Computed values

With DD-PBE0 on HSE06 geometries, we obtain for the C_N–Ge_Al complex in wurtzite AlN (P63mc, hexagonal) (charge -1, spin 1/2, about Cs symmetry, nucleus: Al with 4 N at 1.85 to 1.91 Å, 3.16 Å from the atom with the most spin, mean of 2 alike) (remark: this charge is never the stable one; rough, as it's sensitive to the k-mesh; the isotropic part lacks core polarization) a ²⁷Al isotropic hyperfine coupling constant of 10.3 MHz and a b(²⁷Al) = (A_∥ − A_iso)/2 of 1.18 MHz.